Calculated properties

Compound & Symmetry & System & Functional & Remark & Result \\
\hline
Mn23C6 & Fm-3m & dilute Si solute & r2SCAN & it replaces Mn; with a chemical potential of -0.07 eV for the replaced atom & solution energy relative to the elemental solute -1.12 eV \\
AlB2-type HfB$_2$ & - & isolated Al impurity & r2SCAN & it replaces Hf; with a chemical potential of -3.21 eV for the replaced atom & solution energy relative to the elemental solute 0.38 eV \\
ThSi2-type YSi$_2$ & No. 141 & isolated Ga impurity & r2SCAN & it replaces Si; with a chemical potential of 0.0 eV for the replaced atom & solution energy relative to the elemental solute -0.41 eV \\
alpha-Ti & P63/mmc & dilute V solute & r2SCAN & it replaces Ti & solution energy relative to the elemental solute 0.44 eV; solution enthalpy at the solid solubility limit 0.44 eV; ΔV on adding the solute -2.2 Å³ per solute atom; μ$_{solute}$ 1.8 Bohr magnetons \\
BaAu2 & P6/mmm & dilute Si solute & r2SCAN & it replaces Au; with a chemical potential of -0.87 eV for the replaced atom & solution energy relative to the elemental solute 0.01 eV \\
cubic Rh & No. 225 & isolated Mg impurity & r2SCAN & it replaces Rh & solution energy relative to the elemental solute -0.85 eV; solution enthalpy at the solid solubility limit 0.35 eV; ΔV on adding the solute 1.5 Å³ per solute atom; E$_{bind}$ of the solute with its most strongly bound neighboring vacancy -0.07 eV \\
monoclinic Ti$_3$Se$_4$ (titanium selenide) & No. 12 & isolated Mn impurity & r2SCAN & it replaces Ti; with a chemical potential of -1.29 eV for the replaced atom & solution energy relative to the elemental solute -0.62 eV \\
tetragonal BaTiCuAs$_2$ (barium titanium copper arsenide) & No. 119 & isolated P impurity & r2SCAN & it replaces As; with a chemical potential of -0.74 eV for the replaced atom & solution energy relative to the elemental solute -0.93 eV \\
orthorhombic Sr$_3$Al$_2$Ge$_2$ (strontium aluminum germanide) & No. 71 & isolated Au impurity & r2SCAN & it replaces Al; with a chemical potential of -0.41 eV for the replaced atom & solution energy relative to the elemental solute -1.01 eV \\
hexagonal Zr$_5$Sb$_3$S & No. 193 & isolated Sr impurity & r2SCAN & it replaces Zr; with a chemical potential of -0.96 eV for the replaced atom & solution energy relative to the elemental solute -0.53 eV \\
WC-type NbN & - & isolated Ga impurity & r2SCAN & it replaces Nb; with a chemical potential of -1.63 eV for the replaced atom & solution energy relative to the elemental solute 2.76 eV \\
Co2B & I4/mcm & dilute Si solute & r2SCAN & it replaces Co; with a chemical potential of 0.0 eV for the replaced atom & solution energy relative to the elemental solute -0.07 eV \\
4H-BaRuO$_3$ & - & isolated Pt impurity & r2SCAN & it replaces Ru; with a chemical potential of -1.73 eV for the replaced atom & solution energy relative to the elemental solute 0.42 eV \\
tetragonal Ti-Pt compound TiPt$_8$ & No. 139 & isolated Si impurity & r2SCAN & it replaces Ti; with a chemical potential of -4.39 eV for the replaced atom & solution energy relative to the elemental solute -1.40 eV \\
hexagonal Eu-Cd-Pb compound EuCdPb & No. 186 & isolated Sn impurity & r2SCAN & it replaces Pb; with a chemical potential of -0.78 eV for the replaced atom & solution energy relative to the elemental solute -1.00 eV \\
cubic Hf$_3$Zn$_3$N (hafnium zinc nitride) & No. 227 & isolated Co impurity & r2SCAN & it replaces Zn; with a chemical potential of -0.34 eV for the replaced atom & solution energy relative to the elemental solute -0.20 eV \\